DFT results

Q: What does WC give for Si$_3$C (Imm2) ((001)-plane biaxial strain: -1.5%)?
A: The density of electronic states g(E) within roughly 0.2 eV on either side of the Fermi level is 0.167 states/eV per atom.

Q: What does optB86b-vdW give for Re$_3$SnGe$_2$ (P6/mmm) (using the Mn$_3$SnGe$_2$ cell parameters)?
A: The density of electronic states g(E) within roughly 0.2 eV on either side of the Fermi level is 0.797 states/eV per atom.

Task: estimate the AM05 result for Rh4Pt (I4/m).
Answer: density of electronic states g(E) within roughly 0.2 eV on either side of the Fermi level 1.454 states/eV per atom

Task: estimate the DFT-HSE06 result for SrAgBi (I41md).
Answer: density of electronic states g(E) within roughly 0.2 eV on either side of the Fermi level 0.094 states/eV per atom

Task: estimate the DFT-r2SCAN result for Ni3Sn (P63/mmc) (+2.4% uniaxial strain along [1-100]).
Answer: density of electronic states g(E) within roughly 0.2 eV on either side of the Fermi level 0.592 states/eV per atom, E$_{strained}$ − E$_{unstrained}$ 4.815 meV per atom and applied uniaxial stress (σ > 0 for tension) 4.984 GPa

Task: estimate the r2SCAN+SOC result for BaMg$_2$Cu$_2$ (I4/mmm) (+1.5% axial strain in the [001] direction).
Answer: density of electronic states g(E) within roughly 0.2 eV on either side of the Fermi level 0.530 states/eV per atom and applied uniaxial stress (σ > 0 for tension) 0.554 GPa

Q: What does r2SCAN+SOC give for In4AlP4Bi (Imm2)?
A: The density of electronic states g(E) within roughly 0.2 eV on either side of the Fermi level is 0.014 states/eV per atom.

Task: estimate the DFT-r2SCAN result for IrPt$_4$ (I4/m) (+2% axial strain along [110] at fixed cross-section).
Answer: density of electronic states g(E) within roughly 0.2 eV on either side of the Fermi level 1.496 states/eV per atom, E$_{strained}$ − E$_{unstrained}$ 7.138 meV per atom and applied uniaxial stress (σ > 0 for tension) 7.150 GPa